We ran rev-vdW-DF2 on CH3CH2CHC(ads) on Ru(0001) and found that its shortest C-Ru distance (adsorbate C, surface Ru) is 2.01 Å and its longest C-C bond length in the adsorbate is 1.52 Å.